Calculated properties

MoIr (space group R-3m), (10-10) surface, 6.3 Å film; PBEsol; work function Φ: 4.72 eV
cobalt nickel silicide CoNi2Si6 (space group P-3m1), (11-20) surface, 5.7-Å-thick slab; PBEsol; work function Φ: 5.01 eV
NbWSi4 (space group Cmmm), (100) surface, 6.8 Å film; PBEsol; work function Φ: 4.27 eV
molybdenum mononitride, (11-20) thin film, thickness of about 7 Å, with substitution of the outermost Mo by Nb; r²SCAN; work function Φ: 4.13 eV
β-gold monoselenide (space group C2/m), (010) surface, 3.8-Å-thick slab; r²SCAN; work function Φ: 4.36 eV
NaBi (space group P4/mmm), (110) surface, 7.2 Å film; AM05; work function Φ: 3.41 eV
AgAl (space group R-3m), (0001) surface, 9.0 Å film; r²SCAN; work function Φ: 4.64 eV
hcp palladium, (10-10) surface, 14.1-Å-thick slab; r²SCAN; work function Φ: 5.19 eV [measured: Pd (Fm-3m): work function 5.12 eV (given as minus the chemical potential of the bulk metal)]
ZrTe (space group P-6m2), (11-20) surface, 11.4 Å film; PBE; work function Φ: 3.64 eV
barium silver arsenide BaAgAs (space group P63/mmc), (11-20) surface, 6.8-Å-thick slab; PBEsol; work function Φ: 3.68 eV
C40 niobium disilicide (space group P6422), (0001) surface, 6.6-Å-thick slab; PBE; work function Φ: 4.06 eV [measured: NbSi2 (P6222): work function 4.19 eV (298 K)]
orthorhombic SnPd, (001) surface, 9.4-Å-thick slab; PBE; work function Φ: 4.21 eV